Computed values

## uncovered (110) face of tungsten, surface W atom (bonded to 10 W, and to I of the adsorbate; level with the adsorbate-free surface's top heavy atom; one of 10 alike) beside reacted SiI4 (split into Si (on W) and 4 × I (on W)), adsorbed at a surface density of 0.88 × 10¹⁴ per cm²
RPBE ΔSCF on r2SCAN+rVV10 geometries results
remark: its lab check passed, but had no case like this; other products may be lower
W 4f7/2 core-level binding energy relative to EF (calibrated against one experimental peak): 31.18 eV
W 4f7/2 binding energy shift relative to the substrate peak: -0.21 eV